Relaxed structures from a DFT study of a free-standing (100) film of 6 cation layers cut from polar orthorhombic (Pca21) Hf0.5Zr0.5O2; polar axis c, Hf and Zr in alternate planes, 1×2 cell, bare, doped with 1 Mg for Hf and 1 O vacancy per 51 Å² cell

They can include metastable forms, forms that only their symmetry keeps from distorting, and reference structures, such as a clean host or a free molecule. Many lattices were held, and may come from another functional. Learned potentials proposed many of the starting structures, and made any amorphous part.

A film (11 Hf, 1 Mg, 47 O and 12 Zr atoms), relaxed in r2SCAN+rVV10:
71
Lattice="5.0387 0 0 0 10.1229 0 0 0 29.3" pbc="T T F"
O 2.495 2.34 6.994
O 2.496 7.404 6.997
O 0.001 5.059 7.154
O 0.001 10.118 7.156
Zr 1.297 3.649 7.891
Zr 1.296 8.711 7.894
Hf 3.739 1.173 8.11
Hf 3.74 6.234 8.11
O 4.84 2.716 8.775
O 4.842 7.776 8.779
O 2.421 4.909 9.031
O 2.421 9.971 9.035
O 2.432 2.371 9.594
O 2.434 7.432 9.599
O 4.814 0.269 9.88
O 4.813 5.33 9.879
Zr 3.743 3.652 10.518
Zr 3.744 8.715 10.52
Hf 1.344 1.127 10.813
Hf 1.338 6.19 10.814
O 0.323 2.838 11.405
O 0.323 7.903 11.411
O 2.683 4.92 11.804
O 2.689 9.981 11.808
O 2.697 2.375 12.175
O 2.693 7.438 12.184
O 0.301 5.399 12.549
O 0.309 0.339 12.554
Zr 1.342 3.639 13.158
Zr 1.343 8.699 13.165
Hf 3.712 1.106 13.466
Hf 3.705 6.165 13.47
O 4.726 2.861 14.034
O 4.732 7.916 14.041
O 2.365 4.908 14.485
O 2.374 9.969 14.489
O 2.364 2.362 14.787
O 2.371 7.418 14.811
O 4.759 0.331 15.195
O 4.753 5.404 15.188
Zr 3.728 3.631 15.795
Zr 3.747 8.682 15.804
Hf 1.367 1.081 16.095
Hf 1.335 6.159 16.124
O 0.339 2.821 16.665
O 0.354 7.916 16.697
O 2.683 4.901 17.108
O 2.714 9.969 17.117
O 2.736 2.344 17.426
O 2.729 7.43 17.485
O 0.332 0.33 17.846
O 0.255 5.305 17.797
Zr 1.328 3.561 18.417
Zr 1.426 8.779 18.459
Hf 3.681 6.071 18.725
Hf 3.709 1.099 18.806
O 4.813 2.736 19.446
O 4.975 7.674 19.379
O 2.245 4.933 19.64
O 2.596 9.821 19.737
O 2.353 2.347 20.105
O 2.547 7.358 20.226
O 4.941 0.159 20.453
O 4.648 5.272 20.487
Zr 4.061 8.605 20.921
Mg 0.752 1.756 21.017
Zr 3.492 3.732 21.221
Hf 1.241 6.145 21.212
O 0.223 7.63 22.13
O 4.681 2.685 22.242
O 2.251 4.915 22.306

A film (11 Hf, 1 Mg, 47 O and 12 Zr atoms), relaxed in r2SCAN+rVV10:
71
Lattice="5.0387 0 0 0 10.1229 0 0 0 29.3" pbc="T T F"
O 2.463 2.371 7.012
O 2.47 7.444 7.028
O 5.005 0.025 7.177
O 5.011 5.094 7.172
Zr 1.266 3.684 7.91
Zr 1.264 8.748 7.922
Hf 3.706 1.207 8.129
Hf 3.715 6.268 8.135
O 4.81 2.747 8.792
O 4.82 7.806 8.815
O 2.398 4.941 9.043
O 2.391 10.006 9.061
O 2.401 2.404 9.612
O 2.41 7.465 9.636
O 4.786 0.298 9.901
O 4.792 5.356 9.894
Zr 3.712 3.685 10.537
Zr 3.716 8.751 10.551
Hf 1.315 1.159 10.832
Hf 1.304 6.224 10.839
O 0.293 2.865 11.424
O 0.282 7.926 11.453
O 2.648 4.953 11.81
O 2.654 10.013 11.832
O 2.672 2.406 12.188
O 2.659 7.472 12.23
O 0.272 0.363 12.577
O 0.263 5.421 12.565
Zr 1.315 3.671 13.172
Zr 1.311 8.732 13.201
Hf 3.675 1.134 13.486
Hf 3.688 6.204 13.5
O 4.702 2.88 14.06
O 4.724 7.935 14.107
O 2.356 4.942 14.48
O 2.337 9.998 14.506
O 2.315 2.4 14.784
O 2.359 7.447 14.878
O 4.712 0.337 15.223
O 4.751 5.439 15.213
Zr 3.684 3.692 15.788
Zr 3.732 8.686 15.877
Hf 1.324 1.096 16.077
Hf 1.301 6.233 16.196
O 0.208 2.767 16.726
O 0.329 7.955 16.816
O 2.641 4.948 17.115
O 2.684 10.013 17.111
O 2.638 2.414 17.352
O 2.717 7.469 17.601
O 0.202 5.271 17.802
O 0.376 0.357 17.892
Zr 1.275 3.589 18.427
Hf 3.693 1.196 18.596
Zr 1.448 8.88 18.665
Hf 3.685 6.09 18.785
O 4.838 2.619 19.471
O 0.09 7.494 19.487
O 2.283 4.897 19.645
O 3.051 9.772 19.657
O 2.338 2.289 19.995
O 2.662 7.312 20.382
O 4.715 5.1 20.501
O 0.576 9.84 20.488
Mg 0.799 1.563 20.954
Zr 4.248 8.516 21.009
Zr 3.522 3.572 21.192
Hf 1.291 6.028 21.243
O 4.561 2.311 22.156
O 0.229 7.403 22.25
O 2.243 4.695 22.288

A film (11 Hf, 1 Mg, 47 O and 12 Zr atoms), relaxed in r2SCAN+rVV10:
71
Lattice="5.0387 0 0 0 10.1229 0 0 0 29.3" pbc="T T F"
O 2.486 2.339 6.994
O 2.486 7.404 7.01
O 5.03 5.058 7.161
O 5.028 10.114 7.158
Zr 1.289 3.648 7.895
Zr 1.284 8.711 7.904
Hf 3.729 1.171 8.11
Hf 3.732 6.232 8.12
O 4.833 2.713 8.776
O 4.833 7.775 8.791
O 2.413 4.908 9.036
O 2.411 9.972 9.041
O 2.424 2.371 9.592
O 2.425 7.432 9.616
O 4.806 0.264 9.879
O 4.806 5.328 9.885
Zr 3.734 3.65 10.522
Zr 3.736 8.715 10.529
Hf 1.337 1.125 10.809
Hf 1.327 6.188 10.826
O 0.317 2.834 11.405
O 0.306 7.895 11.427
O 2.673 4.919 11.807
O 2.679 9.979 11.811
O 2.691 2.374 12.167
O 2.675 7.436 12.21
O 0.3 0.331 12.546
O 0.288 5.393 12.557
Zr 1.339 3.638 13.159
Zr 1.324 8.697 13.177
Hf 3.703 1.102 13.458
Hf 3.699 6.162 13.486
O 4.727 2.849 14.032
O 4.724 7.906 14.064
O 2.361 4.905 14.49
O 2.363 9.966 14.486
O 2.365 2.362 14.769
O 2.36 7.414 14.854
O 4.747 0.308 15.174
O 4.752 5.401 15.2
Zr 3.724 3.633 15.793
Zr 3.733 8.672 15.826
Hf 1.361 1.072 16.055
Hf 1.322 6.158 16.167
O 0.335 2.802 16.647
O 0.312 7.891 16.747
O 2.667 4.885 17.116
O 2.682 9.956 17.118
O 2.734 2.324 17.401
O 2.683 7.416 17.57
O 0.306 0.318 17.767
O 0.226 5.247 17.805
Zr 1.313 3.523 18.405
Zr 1.351 8.825 18.508
Hf 3.696 1.055 18.756
Hf 3.667 6.033 18.757
O 4.817 2.644 19.434
O 0.012 7.534 19.432
O 2.247 4.865 19.648
O 2.696 9.73 19.732
O 2.341 2.264 20.056
O 0.084 10.093 20.288
O 2.632 7.249 20.353
O 4.662 5.151 20.512
Zr 4.125 8.513 20.942
Mg 0.757 1.625 20.965
Zr 3.493 3.611 21.206
Hf 1.255 6.04 21.238
O 4.601 2.438 22.194
O 0.253 7.532 22.171
O 2.222 4.745 22.306

A film (11 Hf, 1 Mg, 47 O and 12 Zr atoms), relaxed in r2SCAN+rVV10:
71
Lattice="5.0387 0 0 0 10.1229 0 0 0 29.3" pbc="T T F"
O 2.482 2.351 6.997
O 2.467 7.378 7.004
O 5.015 10.106 7.117
O 5.009 5.033 7.166
Zr 1.275 3.641 7.908
Zr 1.264 8.705 7.877
Hf 3.726 1.159 8.088
Hf 3.714 6.219 8.119
O 4.841 2.68 8.805
O 4.826 7.755 8.773
O 2.412 9.957 8.985
O 2.402 4.897 9.052
O 2.42 2.359 9.598
O 2.42 7.415 9.616
O 4.814 0.222 9.825
O 4.806 5.299 9.89
Zr 3.717 3.641 10.534
Zr 3.734 8.701 10.515
Hf 1.298 1.119 10.784
Hf 1.33 6.167 10.826
O 0.289 7.849 11.416
O 0.267 2.796 11.458
O 2.638 9.972 11.734
O 2.659 4.899 11.827
O 2.656 2.376 12.179
O 2.679 7.412 12.216
O 0.236 0.258 12.473
O 0.273 5.364 12.573
Zr 1.321 3.635 13.187
Zr 1.304 8.672 13.155
Hf 3.69 1.08 13.404
Hf 3.707 6.156 13.519
O 4.761 2.761 14.12
O 4.741 7.853 14.097
O 2.349 9.979 14.357
O 2.385 4.892 14.528
O 2.32 2.366 14.778
O 2.34 7.423 14.844
O 4.73 0.264 15.097
O 4.809 5.28 15.238
Zr 3.705 3.553 15.814
Zr 3.677 8.728 15.813
Hf 1.257 1.119 16.045
Hf 1.366 6.13 16.165
O 0.015 7.608 16.844
O 0.165 2.682 16.926
O 2.39 9.859 16.893
O 2.834 4.913 17.169
O 2.705 2.293 17.399
O 2.498 7.489 17.475
O 0.05 0.159 17.655
O 0.549 5.352 17.969
Mg 1.473 3.644 18.163
Zr 3.927 6.328 18.388
Zr 1.355 8.938 18.513
Hf 4.068 1.538 18.718
O 2.651 0.16 19.448
O 4.837 7.863 19.444
O 0.484 2.774 19.622
O 2.253 7.761 20.231
O 0.108 0.202 20.268
O 4.077 5.52 20.258
O 3.065 2.591 20.352
Hf 0.697 6.675 20.984
Hf 1.599 1.336 21.08
Zr 3.701 9.055 21.056
Zr 4.631 3.698 21.225
O 1.148 4.916 21.688
O 2.612 0.078 22.182
O 4.784 7.82 22.189
O 0.402 2.292 22.303

A film (11 Hf, 1 Mg, 47 O and 12 Zr atoms), relaxed in r2SCAN+rVV10:
71
Lattice="5.0387 0 0 0 10.1229 0 0 0 29.2" pbc="T T F"
O 2.46 2.455 7.008
O 2.466 7.531 7.007
O 4.993 0.094 7.149
O 4.996 5.155 7.124
Zr 1.25 3.767 7.894
Zr 1.254 8.829 7.905
Hf 3.705 1.281 8.109
Hf 3.713 6.34 8.094
O 4.823 2.799 8.807
O 4.833 7.853 8.813
O 2.4 5.022 8.992
O 2.397 10.085 9.025
O 2.4 2.484 9.617
O 2.404 7.549 9.615
O 4.807 5.386 9.825
O 4.809 0.337 9.862
Zr 3.717 3.762 10.527
Zr 3.7 8.833 10.538
Hf 1.301 1.234 10.816
Hf 1.276 6.308 10.789
O 0.247 2.886 11.487
O 0.205 7.939 11.485
O 2.6 5.031 11.735
O 2.636 10.097 11.781
O 2.684 2.509 12.194
O 2.598 7.545 12.214
O 0.236 0.364 12.525
O 0.19 5.437 12.477
Zr 1.337 3.796 13.151
Zr 1.254 8.779 13.217
Hf 3.706 1.205 13.447
Hf 3.701 6.335 13.465
O 4.674 7.992 14.175
O 5.02 2.694 14.263
O 2.292 0.038 14.396
O 2.354 5.099 14.408
O 2.519 2.583 14.726
O 2.24 7.604 14.868
O 4.805 5.32 15.041
O 4.621 0.361 15.24
Hf 1.249 1.414 15.821
Zr 3.785 3.741 15.896
Hf 1.279 6.217 16.045
Zr 3.515 8.93 15.991
O 4.894 7.542 16.853
O 1.866 9.969 16.929
O 0.031 2.562 16.971
O 2.629 5.026 16.98
O 2.535 2.439 17.306
O 2.381 7.485 17.503
O 0.15 5.047 17.641
O 4.246 9.76 17.876
Zr 0.893 8.767 18.304
Mg 3.902 1.496 18.39
Zr 1.354 3.615 18.548
Hf 3.731 6.268 18.465
O 0.302 2.175 19.548
O 2.752 4.844 19.509
O 0.192 7.225 19.501
O 2.785 2.245 20.07
O 2.826 7.343 20.235
O 0.602 9.663 20.202
O 0.336 4.662 20.357
Hf 1.455 1.125 21.06
Hf 1.621 5.975 21.133
Zr 4.266 8.437 21.138
Zr 4.055 3.446 21.177
O 2.994 9.962 21.622
O 2.824 4.73 22.128
O 0.268 2.228 22.193
O 0.403 7.219 22.171

A film (11 Hf, 1 Mg, 47 O and 12 Zr atoms), relaxed in r2SCAN+rVV10:
71
Lattice="5.0387 0 0 0 10.1229 0 0 0 29.2" pbc="T T F"
O 2.514 2.324 6.996
O 2.508 7.366 7.009
O 0.01 10.082 7.129
O 0.01 5.017 7.159
Zr 1.31 3.621 7.904
Zr 1.304 8.686 7.888
Hf 3.758 1.138 8.094
Hf 3.756 6.2 8.118
O 4.871 2.663 8.794
O 4.867 7.733 8.783
O 2.439 4.88 9.045
O 2.441 9.942 9.006
O 2.451 2.342 9.596
O 2.46 7.4 9.619
O 4.843 0.207 9.838
O 4.845 5.276 9.88
Zr 3.753 3.62 10.531
Zr 3.774 8.679 10.526
Hf 1.343 1.093 10.788
Hf 1.368 6.143 10.819
O 0.306 2.772 11.446
O 0.327 7.826 11.427
O 2.695 4.876 11.817
O 2.678 9.945 11.758
O 2.689 2.346 12.174
O 2.719 7.391 12.221
O 0.278 0.24 12.485
O 0.309 5.337 12.547
Zr 1.341 3.604 13.179
Zr 1.345 8.649 13.163
Hf 3.719 1.054 13.413
Hf 3.762 6.131 13.51
O 4.775 2.736 14.1
O 4.79 7.824 14.116
O 2.389 9.939 14.4
O 2.426 4.873 14.507
O 2.337 2.335 14.759
O 2.393 7.404 14.849
O 4.775 0.219 15.096
O 4.882 5.238 15.188
Zr 3.708 3.552 15.815
Zr 3.717 8.708 15.818
Hf 1.287 1.108 16.049
Hf 1.446 6.062 16.139
O 0.061 2.554 16.886
O 0.091 7.559 16.861
O 2.545 9.956 16.975
O 2.965 4.982 17.134
O 2.556 2.377 17.354
O 2.593 7.501 17.465
O 0.092 0.08 17.681
O 0.613 5.249 17.876
Zr 4.073 6.329 18.35
Mg 1.233 3.462 18.37
Zr 1.379 8.833 18.497
Hf 3.803 1.33 18.568
O 2.417 0.13 19.52
O 4.921 7.814 19.509
O 4.884 2.714 19.57
O 2.375 2.726 20.077
O 4.48 5.42 20.245
O 2.303 7.722 20.255
O 4.825 0.238 20.367
Hf 1.063 1.535 21.121
Zr 3.654 3.838 21.135
Hf 0.827 6.646 21.114
Zr 3.495 9.121 21.205
O 2.076 5.132 21.641
O 2.293 0.292 22.132
O 4.895 2.703 22.204
O 4.752 7.846 22.2

A film (11 Hf, 1 Mg, 47 O and 12 Zr atoms), relaxed in r2SCAN+rVV10:
71
Lattice="5.0387 0 0 0 10.1229 0 0 0 29.2" pbc="T T F"
O 2.57 2.275 6.975
O 2.569 7.33 6.985
O 0.074 4.988 7.148
O 0.073 10.048 7.133
Zr 1.371 3.578 7.881
Zr 1.367 8.641 7.876
Hf 3.812 1.102 8.089
Hf 3.812 6.164 8.102
O 4.914 2.643 8.762
O 4.913 7.709 8.762
O 2.493 4.84 9.027
O 2.492 9.902 9.013
O 2.502 2.302 9.573
O 2.506 7.362 9.588
O 4.884 0.197 9.855
O 4.886 5.262 9.877
Zr 3.809 3.582 10.506
Zr 3.818 8.643 10.506
Hf 1.41 1.058 10.789
Hf 1.421 6.115 10.806
O 0.393 2.772 11.393
O 0.398 7.827 11.392
O 2.759 4.844 11.803
O 2.751 9.908 11.782
O 2.761 2.305 12.148
O 2.773 7.359 12.174
O 0.367 0.261 12.517
O 0.384 5.339 12.557
Zr 1.41 3.57 13.143
Zr 1.407 8.619 13.142
Hf 3.774 1.029 13.431
Hf 3.796 6.108 13.482
O 4.787 2.79 14.012
O 4.797 7.857 14.03
O 2.45 4.841 14.497
O 2.411 9.91 14.453
O 2.402 2.299 14.75
O 2.436 7.358 14.79
O 4.795 0.265 15.145
O 4.844 5.332 15.234
Zr 3.763 3.579 15.754
Zr 3.79 8.607 15.814
Hf 1.412 0.988 16.03
Hf 1.483 6.097 16.165
O 0.361 2.733 16.664
O 0.345 7.764 16.701
O 2.719 9.896 17.06
O 2.846 4.802 17.177
O 2.749 2.276 17.375
O 2.717 7.388 17.44
O 0.279 0.134 17.699
O 0.56 5.322 17.925
Zr 1.34 3.558 18.279
Mg 3.958 6.231 18.415
Zr 1.389 8.634 18.454
Hf 3.79 1.007 18.596
O 4.939 2.535 19.322
O 4.848 7.753 19.371
O 2.23 0.147 19.587
O 2.258 2.991 20.178
O 4.239 5.398 20.317
O 2.126 7.823 20.383
O 4.603 0.285 20.481
Hf 0.836 1.686 21.092
Hf 0.512 6.812 21.08
Zr 3.168 9.292 21.333
Zr 3.284 4.157 21.434
O 1.756 5.365 21.891
O 4.697 2.869 22.141
O 2.031 0.528 22.225
O 4.487 7.983 22.209

A film (11 Hf, 1 Mg, 47 O and 12 Zr atoms), relaxed in r2SCAN+rVV10:
71
Lattice="5.0387 0 0 0 10.1229 0 0 0 29.4" pbc="T T F"
O 0.731 4.994 7.023
O 0.724 10.042 7.025
O 3.111 2.4 7.203
O 3.106 7.465 7.237
Hf 4.536 1.158 7.96
Hf 4.542 6.221 7.97
Zr 1.899 3.714 8.101
Zr 1.889 8.78 8.127
O 3.284 4.987 8.798
O 3.28 10.054 8.807
O 0.382 2.618 9.059
O 0.368 7.679 9.092
O 0.661 0.122 9.644
O 0.661 5.187 9.657
O 2.774 2.755 9.934
O 2.751 7.835 9.986
Zr 4.252 4.034 10.56
Zr 4.262 9.097 10.571
Hf 1.526 1.514 10.886
Hf 1.508 6.577 10.92
O 2.999 0.238 11.492
O 2.999 5.306 11.491
O 0.005 2.573 11.825
O 5.021 7.64 11.871
O 0.375 0.053 12.268
O 0.37 5.117 12.277
O 2.425 2.43 12.618
O 2.388 7.457 12.701
Hf 3.922 1.153 13.214
Hf 3.913 6.192 13.238
Zr 1.157 3.673 13.566
Zr 1.129 8.737 13.608
O 2.627 4.974 14.188
O 2.611 10.073 14.2
O 4.682 2.605 14.498
O 4.61 7.662 14.559
O 0.006 0.11 14.886
O 5.022 5.153 14.943
O 2.101 2.716 15.269
O 1.94 7.892 15.419
Zr 3.526 4.026 15.912
Zr 3.531 9.172 15.922
Hf 0.863 1.457 16.225
Hf 0.645 6.625 16.285
O 2.098 5.209 16.919
O 2.198 0.097 17.033
O 4.564 2.679 17.117
O 4.085 7.63 17.167
O 4.707 0.12 17.501
O 4.583 5.163 17.605
O 1.994 2.453 17.886
O 1.396 7.375 18.104
Hf 3.06 6.349 18.434
Mg 1.012 9.226 18.543
Zr 3.411 1.223 18.692
Zr 0.741 3.837 18.663
O 2.294 4.837 19.583
O 4.799 2.404 19.687
O 2.428 9.905 19.729
O 4.955 9.879 20.246
O 2.845 7.186 20.348
O 4.971 4.855 20.481
O 2.428 2.257 20.578
Hf 1.441 5.953 21.242
Hf 1.232 0.892 21.326
Zr 3.691 8.737 21.278
Zr 3.819 3.428 21.414
O 0.209 7.471 21.807
O 5.003 2.114 22.324
O 2.542 4.759 22.333
O 2.453 9.851 22.377

A film (11 Hf, 1 Mg, 47 O and 12 Zr atoms), relaxed in r2SCAN+rVV10:
71
Lattice="5.0387 0 0 0 10.1229 0 0 0 29.3" pbc="T T F"
O 2.453 2.323 7
O 2.439 7.353 7.012
O 4.987 10.079 7.124
O 4.981 5.008 7.173
Zr 1.246 3.614 7.913
Zr 1.236 8.679 7.885
Hf 3.696 1.132 8.094
Hf 3.686 6.193 8.127
O 4.81 2.654 8.807
O 4.797 7.73 8.781
O 2.381 9.932 8.994
O 2.372 4.871 9.058
O 2.389 2.333 9.6
O 2.392 7.39 9.625
O 4.782 0.198 9.831
O 4.775 5.274 9.896
Zr 3.687 3.615 10.538
Zr 3.705 8.676 10.522
Hf 1.27 1.093 10.789
Hf 1.3 6.141 10.833
O 0.258 7.823 11.424
O 0.239 2.771 11.459
O 2.608 9.945 11.744
O 2.629 4.872 11.833
O 2.626 2.349 12.179
O 2.647 7.385 12.228
O 0.206 0.232 12.478
O 0.242 5.339 12.577
Zr 1.29 3.608 13.189
Zr 1.272 8.644 13.163
Hf 3.655 1.05 13.406
Hf 3.68 6.131 13.529
O 4.726 2.732 14.115
O 4.711 7.828 14.107
O 2.313 9.952 14.371
O 2.355 4.864 14.535
O 2.286 2.336 14.773
O 2.312 7.397 14.86
O 4.693 0.238 15.098
O 4.785 5.244 15.236
Zr 3.676 3.524 15.811
Zr 3.645 8.707 15.828
Hf 1.228 1.086 16.043
Hf 1.341 6.094 16.174
O 5.002 7.55 16.848
O 0.13 2.646 16.919
O 2.356 9.832 16.912
O 2.824 4.888 17.179
O 2.654 2.272 17.382
O 2.454 7.452 17.502
O 0.005 0.102 17.644
O 0.531 5.315 17.968
Mg 1.439 3.613 18.181
Hf 3.908 6.291 18.36
Zr 1.308 8.894 18.534
Zr 4.018 1.495 18.702
O 4.764 7.825 19.436
O 2.589 0.123 19.468
O 0.425 2.741 19.625
O 4.009 5.479 20.216
O 0.064 0.15 20.277
O 2.989 2.57 20.348
O 2.171 7.75 20.269
Hf 0.62 6.64 20.98
Hf 1.536 1.307 21.089
Zr 3.636 9.028 21.073
Zr 4.556 3.665 21.219
O 1.065 4.885 21.694
O 2.569 0.072 22.199
O 4.702 7.771 22.195
O 0.321 2.256 22.3

A film (11 Hf, 1 Mg, 47 O and 12 Zr atoms), relaxed in r2SCAN+rVV10:
71
Lattice="5.0387 0 0 0 10.1229 0 0 0 29.2" pbc="T T F"
O 4.922 0.292 6.993
O 2.388 2.67 7.009
O 5.004 5.417 7.124
O 2.57 7.854 7.353
Zr 1.209 4.053 7.919
Zr 1.194 9.233 7.942
Hf 3.674 1.51 8.019
Hf 3.811 6.574 8.279
O 4.848 2.932 8.721
O 2.461 5.209 9.048
O 0.171 7.89 8.962
O 2.58 0.09 9.077
O 0.08 0.358 9.601
O 2.511 2.595 9.623
O 4.97 5.33 9.741
O 2.994 7.464 10.215
Zr 3.825 3.831 10.57
Hf 1.369 6.306 10.742
Zr 4.173 9.048 10.704
Hf 1.509 1.221 10.793
O 0.345 2.87 11.346
O 0.623 7.949 11.545
O 2.733 5.183 11.844
O 2.701 9.977 11.819
O 2.7 2.469 12.176
O 0.166 0.326 12.26
O 0.279 5.362 12.404
Zr 1.296 3.671 13.15
Mg 1.139 8.91 13.248
Zr 3.658 1.045 13.435
Hf 3.785 6.124 13.539
O 4.533 7.955 13.858
O 4.732 2.832 13.99
O 2.378 4.849 14.479
O 2.293 9.952 14.48
O 2.306 7.328 14.645
O 2.35 2.327 14.773
O 4.741 0.288 15.088
O 4.792 5.328 15.086
Zr 3.649 8.647 15.653
Zr 3.698 3.549 15.772
Hf 1.348 1.015 16.043
Hf 1.381 6.125 16.048
O 0.294 7.861 16.549
O 0.315 2.783 16.621
O 2.713 4.86 17.054
O 2.698 9.914 17.058
O 2.669 2.299 17.427
O 2.651 7.351 17.379
O 0.279 0.242 17.745
O 0.283 5.302 17.731
Zr 1.284 3.575 18.394
Zr 1.281 8.641 18.358
Hf 3.693 1.001 18.678
Hf 3.702 6.076 18.664
O 4.794 2.649 19.301
O 4.777 7.733 19.268
O 2.39 4.821 19.616
O 2.363 9.878 19.619
O 2.426 2.253 20.183
O 2.419 7.313 20.155
O 4.802 0.064 20.378
O 4.829 5.116 20.352
Zr 3.743 3.576 21.123
Zr 3.726 8.637 21.117
Hf 1.292 0.971 21.239
Hf 1.303 6.033 21.23
O 0.043 2.389 22.017
O 0.035 7.442 21.994
O 2.488 4.786 22.204
O 2.47 9.833 22.207

A film (11 Hf, 1 Mg, 47 O and 12 Zr atoms), relaxed in r2SCAN+rVV10:
71
Lattice="5.0387 0 0 0 10.1229 0 0 0 29.3" pbc="T T F"
O 2.625 2.337 7.02
O 2.637 7.411 7.024
O 0.129 5.05 7.159
O 0.127 10.106 7.176
Zr 1.416 3.645 7.914
Zr 1.426 8.707 7.923
Hf 3.871 1.169 8.126
Hf 3.878 6.227 8.123
O 4.971 2.701 8.825
O 4.993 7.75 8.84
O 2.567 4.901 9.012
O 2.569 9.966 9.029
O 2.539 2.374 9.621
O 2.559 7.434 9.629
O 4.967 0.242 9.899
O 4.964 5.294 9.873
Zr 3.842 3.661 10.544
Zr 3.866 8.722 10.544
Hf 1.457 1.143 10.843
Hf 1.432 6.21 10.828
O 0.388 2.798 11.501
O 0.396 7.874 11.523
O 2.767 4.939 11.764
O 2.788 9.997 11.773
O 2.82 2.4 12.197
O 2.829 7.482 12.214
O 0.388 5.37 12.529
O 0.417 0.33 12.617
Zr 1.433 3.63 13.171
Zr 1.524 8.756 13.2
Hf 3.875 1.189 13.547
Hf 3.901 6.262 13.475
O 4.851 2.886 14.241
O 0.088 7.791 14.301
O 2.473 5.014 14.384
O 2.588 9.997 14.444
O 2.389 2.458 14.751
O 2.646 7.532 14.845
O 4.828 5.323 15.125
O 4.84 0.432 15.325
Mg 1.574 1.044 15.84
Zr 3.595 3.79 15.761
Hf 1.347 6.382 15.849
Zr 3.837 8.934 16.024
O 2.28 4.927 16.947
O 5.007 7.36 16.946
O 2.344 9.902 17.112
O 2.611 2.403 17.419
O 4.757 4.418 17.535
O 2.488 7.353 17.545
O 4.732 9.743 17.826
Hf 3.788 6.01 18.404
Zr 1.324 3.631 18.534
Zr 1.183 8.572 18.552
Hf 3.482 0.947 18.652
O 0.076 2.123 19.098
O 2.39 5.05 19.539
O 4.884 7.305 19.485
O 2.057 10.067 19.678
O 2.404 2.488 20.194
O 4.874 4.872 20.182
O 2.203 7.632 20.377
O 4.504 0.018 20.479
Hf 0.928 1.265 21.062
Zr 3.422 3.913 21.227
Hf 0.875 6.353 21.156
Zr 3.305 8.914 21.445
O 4.792 2.616 21.952
O 2.16 5.128 22.164
O 4.662 7.529 22.16
O 2.036 0.089 22.28

A film (11 Hf, 1 Mg, 47 O and 12 Zr atoms), relaxed in r2SCAN+rVV10:
71
Lattice="5.0387 0 0 0 10.1229 0 0 0 29.2" pbc="T T F"
O 2.439 2.276 6.999
O 2.453 7.345 6.998
O 4.994 5.001 7.163
O 4.987 10.059 7.18
Zr 1.242 3.584 7.901
Zr 1.251 8.646 7.902
Hf 3.677 1.112 8.123
Hf 3.692 6.174 8.118
O 4.771 2.665 8.783
O 4.792 7.721 8.794
O 2.373 4.847 9.033
O 2.366 9.906 9.049
O 2.357 2.309 9.596
O 2.382 7.375 9.595
O 4.745 0.231 9.911
O 4.763 5.274 9.885
Zr 3.68 3.587 10.518
Zr 3.689 8.658 10.528
Hf 1.27 1.085 10.844
Hf 1.283 6.139 10.813
O 0.274 2.803 11.421
O 0.285 7.861 11.417
O 2.647 4.88 11.804
O 2.62 9.934 11.837
O 2.663 2.337 12.157
O 2.685 7.403 12.161
O 0.238 0.307 12.607
O 0.271 5.36 12.551
Zr 1.307 3.575 13.164
Zr 1.335 8.675 13.152
Hf 3.657 6.093 13.441
Hf 3.598 1.059 13.531
O 4.704 2.792 14.092
O 4.717 7.854 14.062
O 2.335 4.871 14.465
O 2.261 9.885 14.557
O 2.285 2.36 14.73
O 2.334 7.366 14.739
O 4.737 5.348 15.176
O 4.52 0.339 15.275
Zr 3.77 8.643 15.666
Zr 3.655 3.562 15.757
Mg 1.129 1.267 15.905
Hf 1.302 6.157 16.068
O 0.298 7.854 16.737
O 0.137 2.784 16.932
O 2.708 4.963 17.053
O 2.694 2.333 17.381
O 2.728 7.597 17.382
O 0.574 0.293 17.594
O 0.309 5.354 17.81
Zr 1.478 3.696 18.401
Zr 1.339 8.793 18.444
Hf 4.159 1.39 18.46
Hf 3.773 6.271 18.641
O 2.994 9.935 18.93
O 4.994 7.716 19.438
O 0.099 2.739 19.597
O 2.42 5.1 19.61
O 2.596 2.549 20.129
O 2.494 7.649 20.148
O 0.2 0.176 20.17
O 4.807 5.343 20.441
Zr 3.835 9.005 20.945
Hf 1.194 1.547 21.179
Hf 1.218 6.464 21.181
Zr 3.664 3.951 21.251
O 2.577 0.207 21.807
O 0.026 7.83 22.042
O 4.979 2.715 22.199
O 2.362 5.155 22.202

A film (11 Hf, 1 Mg, 47 O and 12 Zr atoms), relaxed in r2SCAN+rVV10:
71
Lattice="5.0387 0 0 0 10.1229 0 0 0 29.3" pbc="T T F"
O 2.501 2.366 7.011
O 2.464 7.4 7.016
O 5.03 0.017 7.158
O 5.014 5.074 7.2
Zr 1.276 3.654 7.908
Zr 1.251 8.71 7.904
Hf 3.734 1.193 8.12
Hf 3.703 6.249 8.141
O 4.793 7.795 8.841
O 4.845 2.721 8.861
O 2.422 4.888 9.003
O 2.443 9.954 8.959
O 2.422 2.362 9.626
O 2.34 7.448 9.623
O 4.82 0.27 9.889
O 4.772 5.351 9.947
Zr 3.628 8.803 10.52
Zr 3.685 3.686 10.554
Hf 1.245 1.24 10.866
Hf 1.216 6.298 10.874
O 0.301 2.953 11.511
O 0.058 7.856 11.565
O 2.632 5.057 11.744
O 2.585 10.088 11.77
O 2.704 2.493 12.233
O 2.499 7.605 12.157
O 0.207 0.398 12.562
O 0.337 5.486 12.813
Zr 1.398 3.749 13.259
Hf 3.614 6.407 13.317
Zr 1.245 8.824 13.276
Hf 3.729 1.264 13.564
O 4.813 2.948 14.19
O 4.746 7.867 14.179
O 2.833 4.896 14.385
O 2.368 10.079 14.475
O 2.347 7.47 14.774
O 2.363 2.45 14.897
O 4.788 0.313 15.158
Zr 3.666 8.735 15.859
Zr 3.609 3.706 16.005
Hf 1.295 1.147 16.14
Mg 1.389 6.526 16.274
O 0.203 2.776 16.749
O 0.238 8.04 16.777
O 2.472 5.043 17.019
O 2.7 10.121 17.102
O 4.988 5.268 17.312
O 2.662 7.586 17.536
O 2.615 2.511 17.572
O 0.278 0.353 17.831
Zr 1.136 3.877 18.362
Zr 1.243 8.805 18.521
Hf 3.682 6.192 18.605
Hf 3.702 1.16 18.738
O 4.955 2.628 19.401
O 4.926 7.621 19.397
O 2.503 4.855 19.568
O 2.526 9.933 19.696
O 5.024 5.06 20.109
O 2.517 7.363 20.243
O 2.629 2.238 20.379
O 5.009 10.092 20.407
Zr 3.906 3.602 21.136
Hf 1.375 6.053 21.194
Zr 3.842 8.63 21.2
Hf 1.417 0.979 21.331
O 0.169 2.414 22.087
O 0.087 7.344 22.069
O 2.625 4.852 22.15
O 2.588 9.819 22.289
